Calculated properties

1. SnTi2ScC in P4/mmm: r2SCAN total magnetic moment per atom 0.2 μB/atom
2. Cr5V in Cmmm: r2SCAN total magnetic moment per atom 0.1 μB/atom
3. Nb6ZrK2Cl18 in R-3: r2SCAN total magnetic moment per atom 0.1 μB/atom
4. Ru4CuBa10O20 in I4/m: r2SCAN total magnetic moment per atom 0.3 μB/atom
5. Ni3CoSc4 in P4/mmm: r2SCAN total magnetic moment per atom 0.0 μB/atom
6. GaNiS2 in P-4m2: r2SCAN total magnetic moment per atom 0.2 μB/atom
7. Ti6PdGe2 in P-62m: r2SCAN total magnetic moment per atom 0.0 μB/atom
8. GaMn4Se8 in F-43m: r2SCAN total magnetic moment per atom 1.2 μB/atom
9. La15Y4Sc in P4/mmm: r2SCAN total magnetic moment per atom 0.0 μB/atom
10. FeMnMo in Imma: r2SCAN total magnetic moment per atom 0.4 μB/atom
11. α-copper(II) diphosphate in C2/c: r2SCAN total magnetic moment per atom 0.0 μB/atom
12. NiTi3V2P6O24 in R3: r2SCAN+U total magnetic moment per atom 0.2 μB/atom